First-principles data

PBEsol predicts that Cd$_{2}$Ge$_{2}$P$_{3}$As (C2, #5) has a formation energy of -0.09 eV per atom. r²SCAN+SOC predicts that Au6LiAg (Cmmm) has a formation energy of -0.20 eV per atom. LDA gives TaNbAsP (Imm2, #44) a formation energy of -0.90 eV per atom. LDA gives MgSnPAs (I212121) a formation energy of -0.28 eV per atom. PBEsol gives Ca$_{3}$SeSi$_{2}$C (Cmmm, #65) a formation energy of -0.46 eV per atom. LDA gives ordered Mg$_{0.25}$Hg$_{0.75}$Te (P3m1, #156) a formation energy of -0.28 eV per atom. GAM predicts that CsNaAuBi (Ama2, #40) (remark: doubtful: it includes the strain energy of another functional's geometry) has a formation energy of -0.21 eV per atom. rVV10 predicts that AgTi$_{5}$ (P-6m2, #187) (remark: doubtful: it includes the strain energy of another functional's geometry) has a formation energy of 0.04 eV per atom. WC predicts that SrLaYF$_{8}$ (C2, #5) (remark: doubtful: it includes the strain energy of another functional's geometry) has a formation energy of -4.04 eV per atom. r²SCAN gives K$_{2}$Pb$_{2}$O$_{3}$ (I2$_{1}$3, #199) a formation energy of -1.42 eV per atom. HSE06 predicts that ordered Mg$_{0.5}$Hg$_{0.5}$Se (P3m1, #156) has a formation energy of -0.86 eV per atom. WC gives TiGe$_{2}$C$_{3}$ (P6$_{3}$mc, #186) (remark: doubtful: it includes the strain energy of another functional's geometry) a formation energy of 0.27 eV per atom. BEEF-vdW predicts that YLuInF$_{7}$ (Amm2, #38) (remark: doubtful: it includes the strain energy of another functional's geometry) has a formation energy of -3.74 eV per atom. PET-OMat-S (machine-learned potential) gives Pt$_{2}$NiCuAl$_{2}$ (R3m, #160) a formation energy of -0.42 eV per atom. r²SCAN gives ordered Mg$_{0.5}$Cd$_{0.5}$As$_{2}$ (P222$_{1}$, #17) ((2,2) superlattice) a formation energy of -0.29 eV per atom. HSE06 gives Hg2GeSiAs4 (I-4) a formation energy of -0.06 eV per atom. r²SCAN gives SrZn$_{2}$Cl$_{5}$F (Cm, #8) a formation energy of -1.99 eV per atom. PET-OMAD-S (machine-learned potential) gives Rh$_{4}$IrPtCu$_{6}$ (Cm, #8) a formation energy of 0.06 eV per atom. r²SCAN+SOC gives Y$_{3}$Se$_{2}$SF$_{3}$ (R32, #155) a formation energy of -3.23 eV per atom. r²SCAN+rVV10 gives Al3GaSb4 (P-43m) a formation energy of -0.23 eV per atom. r²SCAN+D4 gives RbO$_{2}$Cl (Cmcm, #63) a formation energy of -0.81 eV per atom. RPA@r²SCAN predicts that ordered SnS$_{1.5}$Te$_{0.5}$ (P3m1, #156) (remark: doubtful: it includes the strain energy of another functional's geometry) has a formation energy of -0.38 eV per atom. WC predicts that BaBeSbH (P3m1, #156) (remark: doubtful: it includes the strain energy of another functional's geometry) has a formation energy of -0.65 eV per atom. HSE06 gives TaW$_{3}$Mo$_{4}$ (Pmmm, #47) a formation energy of -0.09 eV per atom. MS2 gives IrPd$_{2}$NiGe$_{2}$ (P-4m2, #115) (remark: doubtful: it includes the strain energy of another functional's geometry) a formation energy of -0.42 eV per atom. r²SCAN gives RbNa$_{2}$H$_{2}$F (I4/mmm, #139) a formation energy of -1.07 eV per atom. r²SCAN predicts that HfW4VN6 (P3m1) (remark: not the ground state; doubtful) has a formation energy of -0.36 eV per atom. HSE06 predicts that RuPdInGa (Pmmm, #47) (remark: doubtful: it includes the strain energy of another functional's geometry) has a formation energy of -0.49 eV per atom. PBEsol predicts that Hg3ZnSeTe3 (Cm) has a formation energy of -0.22 eV per atom. rVV10 predicts that SnMoS$_{3}$Te (P3m1, #156) has a formation energy of -0.35 eV per atom. PBEsol gives K$_{2}$VMnF$_{6}$ (Fm-3m, #225) a formation energy of -2.54 eV per atom. revTPSS predicts that BaPtF$_{6}$ (barium hexafluoroplatinate(IV)) (R-3m, #166) (remark: doubtful: it includes the strain energy of another functional's geometry) has a formation energy of -2.37 eV per atom.